Crystal & Symmetry & Theory & Remark & Hole effective mass (harmonic mean over directions) [m0] \\
\hline
Al5N6Sc & P31m & r2SCAN & doubtful & 1.198 \\
ScSbSe3 & P21/m & WC & - & 0.429 \\
Ba3BN3 & P4/mmm & PBEsol & doubtful & 0.499 \\
GeZr2O6 & Cm & BLYP & doubtful & 2.686 \\
BaCsF3 & R3c & TASK & doubtful & 2.034 \\
Cu2CdSiSe4 & I-42m & r2SCAN & - & 0.332 \\
BeCu2S3SeSi & Cm & r2SCAN & - & 0.591 \\
Pb2Cd2SeSTe2 & Pm & r2SCAN & - & 0.501 \\